Computed values

Q: What does DFT (LDA) give for TiHf2O6 [P-31m] (remark: doubtful)?
A: The electron effective mass m* is 1.30 m₀.

Q: What does DFT-r2SCAN give for LaScNi<sub>2</sub>Sn<sub>2</sub> [P-3m1] (+2.25% shear strain between [11-20] and [0001])?
A: The nearest-neighbor distance averaged over all atoms is 2.743 angstrom, the minimum first-shell coordination distance d<sub>min</sub> of Sn is 2.584 angstrom and the distance from tin to the furthest atom in its first coordination sphere is 3.372 angstrom.

Q: What does DFT (LDA) give for MoNi<sub>6</sub>Zn [P4/mmm]?
A: The calculated band-gap energy is 0.00 eV.

Q: What does DFT-r2SCAN give for MgBe4S2Se3 [Imm2] (on the lattice of CdBe4S2Se3)?
A: The nearest-neighbor distance averaged over all atoms is 2.238 angstrom and the mean Mg-site bond distance (CN = 4) is 2.528 angstrom.